Calculated properties

| Crystal | Symmetry | Functional | Result |
|---|---|---|---|
| Fe2Ni3Pt | P4/mmm | DFT (r2SCAN) | DOS within ~0.2 eV of EF 0.971 states/eV per atom; electron spin polarization in an energy window around EF -64.41 %; polycrystalline shear modulus in the Voigt-Reuss-Hill approximation 71.76 GPa; Hill Young's modulus EH 192.8 GPa; elastic constant C11 312.7 GPa; elastic constant C12 120.5 GPa |
| TaNi2In | Fm-3m | DFT (PBEsol) | DOS within ~0.2 eV of EF 0.585 states/eV per atom; average electron speed at the Fermi level 3.686 10⁵ m/s; polycrystalline shear modulus in the Voigt-Reuss-Hill approximation 60.28 GPa; Hill Young's modulus EH 164.0 GPa; elastic constant C11 234.6 GPa; elastic constant C12 176.8 GPa |